Computed values

crystal  system  theory  remark  result
clean TiN(100)  reaction MoCl5 → MoCl4* + Cl* at a full inhibitor layer of iodoethane (bound by EtI → C2H5* + I*; 1.7 per nm²), less one molecule per cell,, in-plane cell area 1.78 nm², pressure of the gas 10 Pa  transition-state theory on optB88-vdW//r2SCAN+rVV10  not checked against measurements; an unconfirmed saddle; its electronic state is in doubt; the inhibitors move aside, over an unknown barrier; the product can fall back, so it assumes a further step that takes 1 s; with estimated vibrations  log10(r_net / s⁻¹) per site at 250 °C, competing reactions neglected 2.1; log10(r_net / s⁻¹) per site at 400 °C, competing reactions neglected 1.8; log10(r_net / s⁻¹) per site at 550 °C, competing reactions neglected 1.5
amorphous HfO2 with 6.7 × 10¹⁴ F atoms/cm²  reaction Hf(MeCp)2Me(OMe) → Hf(MeCp)2(OMe)* + Me* (Hf(MeCp)2Me(OMe) = methoxo(methyl)bis(methylcyclopentadienyl)hafnium), in-plane cell area 1.19 nm², pressure of the gas 10 Pa  transition-state theory on r2SCAN+rVV10  this method missed its lab check on sticking probabilities; a lower path may exist; crowded by its periodic images; one patch of a glass that a learned potential made; the product can fall back, so it assumes a further step that takes 1 s; the slab has a lower form  log10(r_net / s⁻¹) per site at 150 °C, competing reactions neglected -5.6; log10(r_net / s⁻¹) per site at 250 °C, competing reactions neglected -4.5; log10(r_net / s⁻¹) per site at 350 °C, competing reactions neglected -5.1; log10(r_net / s⁻¹) per site at 450 °C, competing reactions neglected -6.6
clean (110) facet of Cu  reaction RuO4 → RuO3* + O*, in-plane cell area 1.08 nm², pressure of the gas 10 Pa  transition-state theory on optB88-vdW//r2SCAN+rVV10  r2SCAN+rVV10 missed its lab check on sticking probabilities; the product can fall back, so it assumes a further step that takes 1 s  log10(r_net / s⁻¹) per site at 150 °C, competing reactions neglected 3.3; log10(r_net / s⁻¹) per site at 250 °C, competing reactions neglected 2.7; log10(r_net / s⁻¹) per site at 350 °C, competing reactions neglected 2.3; log10(r_net / s⁻¹) per site at 450 °C, competing reactions neglected 2.0
clean (110) facet of W  reaction [C4H9S]* + Hf(MeCp)2Me(OMe) → Me* + [C4H9S]Hf(MeCp)2(OMe) (Hf(MeCp)2Me(OMe) = methoxo(methyl)bis(methylcyclopentadienyl)hafnium) at a full inhibitor layer of butanethiol (bound by BuSH → C4H9S* + ½ H2; 6.1 per nm²), less one molecule per cell,, in-plane cell area 1.48 nm², pressure of the gas 10 Pa  transition-state theory on r2SCAN+rVV10  not checked against measurements; from a constrained structure, not a true saddle; the final products' energy is unknown; the reference layer relaxed to a lower form; with estimated vibrations  log10(r_net / s⁻¹) per site at 150 °C, competing reactions neglected -56.2; log10(r_net / s⁻¹) per site at 250 °C, competing reactions neglected -46.5; log10(r_net / s⁻¹) per site at 350 °C, competing reactions neglected -39.8
amorphous SiO2 with 4.1 OH per nm²  reaction O-[C3H9Si]* + Cu(dmap)2 → O-Cu(dmap)* + [C3H9Si]dmap (Cu(dmap)2 = bis(1-dimethylamino-2-propoxo)copper) at a full inhibitor layer of (dimethylamino)trimethylsilane (bound by SiMe3(NMe2) + H* → SiC3H9* + C2H7N; 2.8 per nm²), less one molecule per cell,, 1.45 nm² cell, gas at 10 Pa  transition-state theory on HSE06-D3(BJ)//r2SCAN+rVV10  not checked against measurements; an unconfirmed saddle; one patch of a glass that a learned potential made; the slab has a lower form; with estimated vibrations  log10(r_net / s⁻¹) per site at 150 °C, competing reactions neglected -17.1; log10(r_net / s⁻¹) per site at 250 °C, competing reactions neglected -14.5; log10(r_net / s⁻¹) per site at 350 °C, competing reactions neglected -12.7
clean (10-10) facet of Ru  reaction Hf(NMe2)4 → C8H23HfN4* + H* (by C-H scission; Hf(NMe2)4 = tetrakis(dimethylamido)hafnium) at a full inhibitor layer of (dimethylamino)trimethylsilane (bound by SiMe3(NMe2) → SiC5H14N* + ½ H2; 2.2 per nm²), in-plane cell area 0.92 nm², pressure of the gas 10 Pa  transition-state theory on r2SCAN+rVV10  not checked against measurements; assumes that the H is carried off; crowded by its periodic images; its electronic state is in doubt; r2SCAN+rVV10's magnetism here may be an artefact; with estimated vibrations  log10(r_net / s⁻¹) per site at 150 °C, competing reactions neglected -2.3; log10(r_net / s⁻¹) per site at 250 °C, competing reactions neglected -3.2; log10(r_net / s⁻¹) per site at 350 °C, competing reactions neglected -3.8